[r2SCAN+rVV10] triclinic Cu1 Mg1 Mn1 Pt1 Se4 (#2): mean atomic volume = 19.7 Å³ per atom
[DFT-r2SCAN] Ba2PdMoTe4 (P1): mean atomic volume = 34.5 Å³ per atom